Computed values

Task: estimate the r2SCAN result for monoclinic Cs₃LaLu₂S₆ (Cm) (remark: without LO-TO splitting).
Answer: ω_max(Γ) 270 cm^-1

Task: estimate the vdW-DF2 result for tetragonal LaCoIrGe₂ (I4̄m2) (remark: without LO-TO splitting).
Answer: ω_max(Γ) 215 cm^-1

Q: What does PET-MAD-S 1.6 (machine-learned potential) give for monoclinic In₂Ge₂ScGaTe₆ (C2) (remark: without LO-TO splitting)?
A: The ω_max(Γ) is 192 cm^-1.

Task: estimate the PET-MAD-S 1.6 (machine-learned potential) result for tetragonal CdInAlTe₄ (I4̄) (remark: without LO-TO splitting).
Answer: ω_max(Γ) 311 cm^-1

Task: estimate the PET-OMAD-S (machine-learned potential) result for tetragonal CuIn₂PSe₂ (I4̄m2) (at 4 GPa) (remark: without LO-TO splitting).
Answer: ω_max(Γ) 333 cm^-1

Task: estimate the HSE06 result for orthorhombic Ti₂VSi₂Ge (Cmmm) (remark: without LO-TO splitting).
Answer: ω_max(Γ) 401 cm^-1

Q: What does PET-OMAD-S (machine-learned potential) give for trigonal MgPb₃Sn₂S₆ (P3m1) (remark: without LO-TO splitting)?
A: The ω_max(Γ) is 289 cm^-1.

Task: estimate the MACE-MPA-0 (machine-learned potential) result for MnPd2PtO6 (Cmmm) (+1.5% biaxial strain in the (001) plane, other dimensions held) (remark: without LO-TO splitting).
Answer: ω_max(Γ) 595 cm^-1

Q: What does PBEsol give for tetragonal aluminum orthotantalate (AlTaO₄) (I4₁md) (remark: without LO-TO splitting)?
A: The ω_max(Γ) is 871 cm^-1.

Q: What does r2SCAN give for hexagonal ScAgGa (P6̄m2) (+1.5% uniaxial strain along [1-100], other dimensions held) (remark: without LO-TO splitting)?
A: The ω_max(Γ) is 206 cm^-1.

Q: What does r2SCAN give for CuAsS (P-3m1) (-2.4% biaxial strain in the (10-10) plane) (remark: without LO-TO splitting)?
A: The ω_max(Γ) is 386 cm^-1.

Task: estimate the PBEsol result for Hf2RhAu3 (P4mm) (-1% uniaxial strain along [110]) (remark: without LO-TO splitting).
Answer: ω_max(Γ) 170 cm^-1